Computed values

tetragonal BCRhY (#129), neutral antisite C on the B sublattice, 32-atom supercell | r2SCAN | mean outward relaxation of the nearest neighbours around the defect: -0.124 Å | greatest distance moved by any host atom: 0.124 Å